Task: estimate the rev-vdW-DF2 result for a 2D sheet of INbO2 (Pnma) (2-layer).
Answer: share of 589 nm light that the free film absorbs 6.727 % and share of 193 nm light that the free film absorbs 21.52 %